Computed values

At the PBEsol + transition-state theory with r²SCAN vibrations level, V_Ni–V_Si complex in nickel monosilicide (space group Pnma, No. 62) (remark: the same calculation in r2SCAN missed its lab check on diffusion in compounds; a lower path may exist) shows a log10 of the defect's own diffusion coefficient in cm²/s at 300 °C (along c) of -9.8.

At the PBEsol + transition-state theory with r²SCAN vibrations level, the Sc vacancy defect on the CrB-type ScSi(001) surface terminated by both Sc and Si atoms (without surface reconstruction) (remark: the same calculation in r2SCAN missed its lab check on pure metals' adatoms; a lower path may exist) shows a log10 of the defect's own diffusion coefficient in cm²/s at 300 °C (across [100]) of -25.7, a log10 of the surface mass-transport diffusivity δD in cm³/s at 100 °C (across [100], stoichiometric crystal) of -62.6, a log10 of the surface mass-transport diffusivity δD in cm³/s at 300 °C (across [100], stoichiometric crystal) of -43.8 and a log10 of the surface mass-transport diffusivity δD in cm³/s at 400 °C (across [100], stoichiometric crystal) of -38.6.

At the r²SCAN + transition-state theory with r²SCAN vibrations level, Al_Cu-V_Cu pair in Cu2Al3 (space group P-3m1, No. 164) (remark: this method missed its lab check on diffusion in compounds; a lower path may exist) shows a log10 of the defect's own diffusion coefficient in cm²/s at 300 °C (along c) of -16.3.

At the r²SCAN + transition-state theory with r²SCAN vibrations level, the W adatom on bcc W(321) (ideal cut) (remark: this method missed its lab check) shows a log10 of the defect's own diffusion coefficient in cm²/s at 300 °C (along [-111]) of -10.9, a log10 of the surface mass-transport diffusivity δD in cm³/s at 100 °C (along [-111]) of -33.8, a log10 of the surface mass-transport diffusivity δD in cm³/s at 300 °C (along [-111]) of -25.4 and a log10 of the surface mass-transport diffusivity δD in cm³/s at 400 °C (along [-111]) of -23.1.

According to RPBE + transition-state theory with r²SCAN vibrations, the Ca adatom on the Ca-terminated C15 Al2Ca(100) surface (non-reconstructed surface, lowest-γ termination) (remark: the same calculation in r2SCAN missed its lab check on pure metals' adatoms; this ideal face wouldn't be stable in equilibrium) has a log10 of the defect's own diffusion coefficient in cm²/s at 300 °C (along the faster of two perpendicular surface axes) of -6.5, a log10 of the surface mass-transport diffusivity δD in cm³/s at 100 °C (along the faster of two perpendicular surface axes, stoichiometric crystal) of -23.6, a log10 of the surface mass-transport diffusivity δD in cm³/s at 300 °C (along the faster of two perpendicular surface axes, stoichiometric crystal) of -18.4 and a log10 of the surface mass-transport diffusivity δD in cm³/s at 400 °C (along the faster of two perpendicular surface axes, stoichiometric crystal) of -17.0.

At the RPBE + transition-state theory with r²SCAN vibrations level, a vacant La site in lanthanum disilicide (space group I41/amd, No. 141) (remark: the same calculation in r2SCAN missed its lab check on diffusion in compounds; a lower path may exist) shows a log10 of the defect's own diffusion coefficient in cm²/s at 300 °C (along c) of -26.1.

According to PBEsol + transition-state theory with r²SCAN vibrations, a vacant Hf site in HfAl (space group Cmcm, No. 63) (remark: the same calculation in r2SCAN missed its lab check on diffusion in compounds) has a log10 of the defect's own diffusion coefficient in cm²/s at 300 °C (along a) of -17.5.

At the RPBE + transition-state theory with r²SCAN vibrations level, interstitial Rh in RhSi (space group P213) (remark: the same calculation in r2SCAN missed its lab check on diffusion in compounds) shows a log10 of the defect's own diffusion coefficient in cm²/s at 300 °C of -10.8.

According to r²SCAN + transition-state theory with r²SCAN vibrations, the Zr-site vacancy at the Si/Zr-terminated surface of the CrB-type ZrSi(111) slab (non-reconstructed surface, lowest-γ termination) (remark: this method missed its lab check on pure metals' adatoms; the path runs obliquely to this direction) has a log10 of the defect's own diffusion coefficient in cm²/s at 300 °C (along [1-10]) of -26.3, a log10 of the surface mass-transport diffusivity δD in cm³/s at 100 °C (along [1-10], stoichiometric crystal) of -63.3, a log10 of the surface mass-transport diffusivity δD in cm³/s at 300 °C (along [1-10], stoichiometric crystal) of -45.0 and a log10 of the surface mass-transport diffusivity δD in cm³/s at 400 °C (along [1-10], stoichiometric crystal) of -39.9.

According to RPBE + transition-state theory with r²SCAN vibrations, the Cu vacancy on fcc Cu(110) (ideal cut) (remark: the same calculation in r2SCAN missed its lab check on pure metals' adatoms) has a log10 of the defect's own diffusion coefficient in cm²/s at 300 °C (across [-110]) of -7.9, a log10 of the surface mass-transport diffusivity δD in cm³/s at 100 °C (across [-110]) of -22.9, a log10 of the surface mass-transport diffusivity δD in cm³/s at 300 °C (across [-110]) of -18.0 and a log10 of the surface mass-transport diffusivity δD in cm³/s at 400 °C (across [-110]) of -16.6.

According to PBEsol + transition-state theory with r²SCAN vibrations, a vacant Ru site in ruthenium monoaluminide (space group Pm-3m, No. 221) (remark: the same calculation in r2SCAN missed its lab check on diffusion in compounds; uses lower magnetic states in which it wasn't relaxed) has a log10 of the defect's own diffusion coefficient in cm²/s at 300 °C of -21.9.

According to RPBE + transition-state theory with r²SCAN vibrations, interstitial Os in OsAl (space group Pm-3m) (remark: the same calculation in r2SCAN missed its lab check on diffusion in compounds; uses lower magnetic states in which it wasn't relaxed) has a log10 of the defect's own diffusion coefficient in cm²/s at 300 °C of -4.8.

According to RPBE + transition-state theory with r²SCAN vibrations, a vacant Si site in pentamolybdenum trisilicide (space group I4/mcm, No. 140) (remark: the same calculation in r2SCAN missed its lab check on diffusion in compounds) has a log10 of the defect's own diffusion coefficient in cm²/s at 300 °C (along c) of -9.8.

At the r²SCAN + transition-state theory with r²SCAN vibrations level, Ru-Si divacancy in Ru2Si (space group Pnma) (remark: this method missed its lab check on diffusion in compounds; its lowest form is 2 × Ru vacancy plus Ru on Si's site; a lower path may exist; uses lower magnetic states in which it wasn't relaxed) shows a log10 of the defect's own diffusion coefficient in cm²/s at 300 °C (along c) of -19.8.

At the PBEsol + transition-state theory with r²SCAN vibrations level, the Sc adatom on Al-terminated L12 Al3Sc(110) (non-reconstructed surface, lowest-γ termination) (remark: the same calculation in r2SCAN missed its lab check on pure metals' adatoms; its lowest form is Sc on Al's site plus Al adatom) shows a log10 of the defect's own diffusion coefficient in cm²/s at 300 °C (along [001]) of -9.4, a log10 of the surface mass-transport diffusivity δD in cm³/s at 100 °C (along [001], stoichiometric crystal) of -31.8, a log10 of the surface mass-transport diffusivity δD in cm³/s at 300 °C (along [001], stoichiometric crystal) of -23.7 and a log10 of the surface mass-transport diffusivity δD in cm³/s at 400 °C (along [001], stoichiometric crystal) of -21.4.

According to RPBE + transition-state theory with r²SCAN vibrations, a single Al adatom on the mixed Al–Cu-terminated C2/m CuAl(100) surface (ideally truncated crystal, lowest-energy surface termination, cell angle beta of 125 degrees) (remark: the same calculation in r2SCAN missed its lab check on pure metals' adatoms; this ideal face wouldn't be stable in equilibrium) has a log10 of the defect's own diffusion coefficient in cm²/s at 300 °C (along [0-10]) of -3.9, a log10 of the surface mass-transport diffusivity δD in cm³/s at 100 °C (along [0-10], stoichiometric crystal) of -17.5, a log10 of the surface mass-transport diffusivity δD in cm³/s at 300 °C (along [0-10], stoichiometric crystal) of -14.7 and a log10 of the surface mass-transport diffusivity δD in cm³/s at 400 °C (along [0-10], stoichiometric crystal) of -14.0.

At the PBEsol + transition-state theory with r²SCAN vibrations level, Al_Rh-V_Rh pair in rhodium aluminide (space group Pm-3m, No. 221) (remark: the same calculation in r2SCAN missed its lab check on diffusion in compounds) shows a log10 of the defect's own diffusion coefficient in cm²/s at 300 °C of -31.7.

At the r²SCAN + transition-state theory with r²SCAN vibrations level, the Al vacancy on Al-terminated L12 Al3Lu(110) (non-reconstructed surface, lowest-γ termination) (remark: this method missed its lab check on pure metals' adatoms; a lower path may exist; this ideal face wouldn't be stable in equilibrium) shows a log10 of the defect's own diffusion coefficient in cm²/s at 300 °C (across [001]) of -15.2, a log10 of the surface mass-transport diffusivity δD in cm³/s at 100 °C (across [001], stoichiometric crystal) of -34.6, a log10 of the surface mass-transport diffusivity δD in cm³/s at 300 °C (across [001], stoichiometric crystal) of -25.8 and a log10 of the surface mass-transport diffusivity δD in cm³/s at 400 °C (across [001], stoichiometric crystal) of -23.4.

According to RPBE + transition-state theory with r²SCAN vibrations, interstitial Si in ZrSi2 (space group Cmcm) (remark: the same calculation in r2SCAN missed its lab check on diffusion in compounds) has a log10 of the defect's own diffusion coefficient in cm²/s at 300 °C (along c) of -9.4.

According to PBEsol + transition-state theory with r²SCAN vibrations, V_Al–V_Ti complex in Al2Ti (space group Cmmm, No. 65) (with lattice parameters ordered a < b) (remark: the same calculation in r2SCAN missed its lab check on diffusion in compounds; a lower path may exist) has a log10 of the defect's own diffusion coefficient in cm²/s at 300 °C (along c) of -16.7.

According to RPBE + transition-state theory with r²SCAN vibrations, the Si adatom on Si-terminated C40 NbSi2(10-10) (top atoms shifted to the lowest form found in the cut's own cell) (remark: the same calculation in r2SCAN missed its lab check on pure metals' adatoms) has a log10 of the defect's own diffusion coefficient in cm²/s at 300 °C (across [010]) of -9.7, a log10 of the surface mass-transport diffusivity δD in cm³/s at 100 °C (across [010], stoichiometric crystal) of -23.5, a log10 of the surface mass-transport diffusivity δD in cm³/s at 300 °C (across [010], stoichiometric crystal) of -18.6 and a log10 of the surface mass-transport diffusivity δD in cm³/s at 400 °C (across [010], stoichiometric crystal) of -17.3.

At the r²SCAN + transition-state theory with r²SCAN vibrations level, the Lu adatom on the Lu-terminated C15 Al2Lu(100) surface (non-reconstructed surface, lowest-γ termination) (remark: this method missed its lab check on pure metals' adatoms; its lowest form is Lu on Al's site plus Al adatom; uses lower magnetic states in which it wasn't relaxed; this ideal face wouldn't be stable in equilibrium) shows a log10 of the defect's own diffusion coefficient in cm²/s at 300 °C (along the faster of two perpendicular surface axes) of -11.8, a log10 of the surface mass-transport diffusivity δD in cm³/s at 100 °C (along the faster of two perpendicular surface axes, stoichiometric crystal) of -30.9, a log10 of the surface mass-transport diffusivity δD in cm³/s at 300 °C (along the faster of two perpendicular surface axes, stoichiometric crystal) of -23.6 and a log10 of the surface mass-transport diffusivity δD in cm³/s at 400 °C (along the faster of two perpendicular surface axes, stoichiometric crystal) of -21.5.

At the RPBE + transition-state theory with r²SCAN vibrations level, the Si adatom on Rh-terminated Pnma Rh2Si(100) (non-reconstructed surface, lowest-γ termination) (remark: the same calculation in r2SCAN missed its lab check on pure metals' adatoms) shows a log10 of the defect's own diffusion coefficient in cm²/s at 300 °C (across [010]) of -10.9, a log10 of the surface mass-transport diffusivity δD in cm³/s at 100 °C (across [010], stoichiometric crystal) of -42.4, a log10 of the surface mass-transport diffusivity δD in cm³/s at 300 °C (across [010], stoichiometric crystal) of -30.6 and a log10 of the surface mass-transport diffusivity δD in cm³/s at 400 °C (across [010], stoichiometric crystal) of -27.4.

At the PBEsol + transition-state theory with r²SCAN vibrations level, Al on Ru's site paired with one Ru vacancy in Ru2Al3 (space group I4/mmm) (remark: the same calculation in r2SCAN missed its lab check on diffusion in compounds; uses lower magnetic states in which it wasn't relaxed) shows a log10 of the defect's own diffusion coefficient in cm²/s at 300 °C (along c) of -27.8.